First-principles data

Q: What does r2SCAN-D4//ωB97X-D3(BJ) give for H⁻ production by DEA to gas-phase MoH<sub>2</sub>Cl<sub>3</sub> with MoHCl<sub>3</sub> as the neutral fragment (remark: not checked against measurements)?
A: The thermochemical threshold E<sub>th</sub>(0 K) is 1.21 eV.

Q: What does r2SCAN+rVV10//rev-vdW-DF2 give for the surface reaction CH<sub>3</sub>CCH* → CH<sub>3</sub>CC* + H* on the Si-terminated MnP-type RhSi(011) surface (axes b < a < c) (remark: not checked against measurements)?
A: The reaction energy relative to isolated adsorbed species, without coadsorbate interactions is 0.57 eV.

Task: estimate the r2SCAN+rVV10 result for the reaction Al-O + HCl → Al-Cl + H-O of one molecule with one Al-O bond in Al<sub>2</sub>O<sub>3</sub> in the amorphous state (at one 1.77 Å bond picked as typical, with the attacked Al bonded to 5 O, and the leaving O to 3 Al at angles of 130° and 134° to the bond, in the product) (remark: a learned potential made the glass; other bonds change too; the molecule falls apart with no barrier; the attacked bond doesn't fully break).
Answer: Al–O distance (attacked atom to leaving atom) 1.77 Å, Al–Cl_mol distance at the attacked Al 2.30 Å, r(Cl_mol···H_transferred) 3.40 Å and O···H distance (leaving atom to transferred atom) 0.98 Å

Q: What does rev-vdW-DF2 give for Co_Se point defect in suspended monolayer 2H-WSe<sub>2</sub> (remark: a lower bound, as the guest's own compounds aren't counted; not checked against measurements)?
A: The formation energy E<sub>f</sub> of the neutral defect in the W-rich limit, relative to hcp Co is 3.06 eV and the formation energy E<sub>f</sub> of the neutral defect in the Se-rich limit, relative to hcp Co is 3.80 eV.